Calculated properties

Calculations on ZnBeGe<sub>2</sub>N<sub>4</sub> [I-4, no. 82] with r2SCAN's bands fitted to HSE06's (with spin-orbit coupling) yield a band gap of the bands used, in HSE06 with spin-orbit coupling of 3.82 eV. Calculations on BaCuCl<sub>3</sub> [P2<sub>1</sub>/c, no. 14] with r2SCAN's bands fitted to HSE06's (with spin-orbit coupling) yield a band gap of the bands used, in HSE06 with spin-orbit coupling of 4.46 eV. With r2SCAN's bands fitted to HSE06's (with spin-orbit coupling), we obtain for Ag<sub>2</sub>ZnGeTe<sub>4</sub> [I-4, no. 82] a band gap of the bands used, in HSE06 with spin-orbit coupling of 0.68 eV. With r2SCAN's bands fitted to HSE06's (with spin-orbit coupling), we obtain for Mg<sub>2</sub>HgCdSe<sub>4</sub> [I-42m, no. 121] a band gap of the bands used, in HSE06 with spin-orbit coupling of 1.88 eV. Calculations on Na2SO3 [P-3] with r2SCAN's bands fitted to HSE06's (with spin-orbit coupling) yield a band gap of the bands used, in HSE06 with spin-orbit coupling of 6.44 eV. With r2SCAN's bands fitted to HSE06's (with spin-orbit coupling), we obtain for chalcopyrite CdGeP2 [I-42d] (temperature: 600, bands: hse06, carriers: electrons, doping: 19) a band gap of the bands used, in HSE06 with spin-orbit coupling of 1.68 eV. With r2SCAN's bands fitted to HSE06's (with spin-orbit coupling), we obtain for Sr3Sn2O7 [Cmc21] a band gap of the bands used, in HSE06 with spin-orbit coupling of 4.11 eV. Calculations on In<sub>2</sub>GeS [I-42d, no. 122] with r2SCAN's bands fitted to HSE06's (with spin-orbit coupling) yield a band gap of the bands used, in HSE06 with spin-orbit coupling of 0.70 eV. Calculations on Bi<sub>3</sub>InS<sub>6</sub> [R3m, no. 160] with r2SCAN's bands fitted to HSE06's (with spin-orbit coupling) yield a band gap of the bands used, in HSE06 with spin-orbit coupling of 0.81 eV. Calculations on Pb<sub>2</sub>MgO<sub>3</sub> [Pnma, no. 62] with r2SCAN's bands fitted to HSE06's (with spin-orbit coupling) yield a band gap of the bands used, in HSE06 with spin-orbit coupling of 2.53 eV. With r2SCAN's bands fitted to HSE06's (with spin-orbit coupling), we obtain for Ba<sub>5</sub>Ce<sub>4</sub>ZrO<sub>15</sub> [C2/m, no. 12] a band gap of the bands used, in HSE06 with spin-orbit coupling of 4.12 eV. With r2SCAN's bands fitted to HSE06's (with spin-orbit coupling), we obtain for SbS<sub>2</sub> [P2<sub>1</sub>, no. 4] a band gap of the bands used, in HSE06 with spin-orbit coupling of 1.67 eV.